Computed values

* Pu₄SeS₃ [Pm-3m]: MACE-MPA-0 (machine-learned potential) formation energy -1.81 eV/atom
* In₆P₂As₃Sb [Pmm2]: PBEsol+D3(BJ) (remark: doubtful: it includes the strain energy of another functional's geometry) formation energy -0.10 eV/atom
* GaB₇In₄P₈As₄ [Fmm2]: r2SCAN meta-GGA formation energy -0.05 eV/atom
* GaGe₃C₃N [Pm]: r2SCAN meta-GGA formation energy 0.11 eV/atom
* CdHgSe₂ [Cm]: r2SCAN meta-GGA formation energy -0.49 eV/atom
* LaY4Bi4Sb [Immm]: DFT (PBEsol) formation energy -1.02 eV/atom
* Cr₃Rh₄ [I4/mmm]: DFT (PBEsol) formation energy -0.03 eV/atom
* Cs₂SiH₆ [Fm-3m]: N12 (remark: doubtful: it includes the strain energy of another functional's geometry) formation energy -0.12 eV/atom
* Pt2PdTe3Se3 [P31m]: r2SCAN+D3(BJ) formation energy -0.39 eV/atom
* Ca3Pd4Bi2 [C2/m]: HSE06 hybrid DFT (remark: doubtful: it includes the strain energy of another functional's geometry) formation energy -0.82 eV/atom
* Ba₂Bi₂O₂Te₃ [C2/m]: OFR2 (remark: doubtful: it includes the strain energy of another functional's geometry) formation energy -1.48 eV/atom
* Ca₂CdAs₂ [Cmc2₁]: DFT-LDA (remark: doubtful: it includes the strain energy of another functional's geometry) formation energy -0.99 eV/atom
* Zr₂Se₃Te [Cm]: DFT-LDA (remark: doubtful: it includes the strain energy of another functional's geometry) formation energy -1.26 eV/atom
* FeZn2 [I41/amd]: MACE-MPA-0 (machine-learned potential) formation energy 0.01 eV/atom
* LaCeCoNiN [Imma]: SevenNet-l3i5 (machine-learned potential) formation energy -0.58 eV/atom
* NbCoCuIn [F-43m]: DFT (PBEsol) formation energy -0.05 eV/atom
* SrCaMg2Ag4 [Pmm2]: HSE06 hybrid DFT (remark: doubtful: it includes the strain energy of another functional's geometry) formation energy -0.22 eV/atom
* Hf₄NbC₂N₃ [Cm]: vdW-DF3-opt1 (remark: doubtful: it includes the strain energy of another functional's geometry) formation energy -1.57 eV/atom
* Pb8Cd2TeS3Se6 [Pm]: GAM (remark: doubtful: it includes the strain energy of another functional's geometry) formation energy -0.31 eV/atom
* La₂Pd₆Zn [P-3m1]: HSE06 hybrid DFT (remark: doubtful: it includes the strain energy of another functional's geometry) formation energy -0.95 eV/atom
* CdZn₃STe₃ [Amm2]: r2SCAN meta-GGA formation energy -0.63 eV/atom
* Mo3Ag [Cmmm]: PET-OMat-S (machine-learned potential) formation energy 0.24 eV/atom
* KOsOCl₄ [C2/m], nanosheet, layer count 1: r2SCAN+D3(BJ) formation energy -1.20 eV/atom
* Y₄PtZn₂Al [R-3m]: r2SCAN+SOC (remark: doubtful: it includes the strain energy of another functional's geometry) formation energy -0.66 eV/atom